Simulation summary

Within PET-MAD-S 1.6 (machine-learned potential), a neutral Ge vacancy (next to 1 Ge and 3 Sn) in Sn3Ge3Si4 (space group Cm) (30-atom cell, from the pure elements) is found to have a defect formation enthalpy ΔH_f of 1.57 eV.

Within RPBE, a neutral N vacancy in TaNbN (space group P3m1) (27-atom cell, from the pure elements) (remark: doubtful: it includes the strain energy of another functional's geometry) is found to have a defect formation enthalpy ΔH_f of 2.48 eV.

Neutral V_Ge (site 3 of 3) in SiGe3N4O2 (space group P1, no. 1) (30 atoms per supercell, pure elements as reference) was studied in SevenNet-l3i5 (machine-learned potential), where its defect formation enthalpy ΔH_f equals 9.68 eV.

Within DFT (LDA), neutral V_Be (4-fold site) in calcium beryllium germanide CaBe2Ge2 (space group P4/nmm, no. 129) (30 atoms per supercell, pure elements as reference) (remark: doubtful: it includes the strain energy of another functional's geometry) is found to have a defect formation enthalpy ΔH_f of 1.06 eV.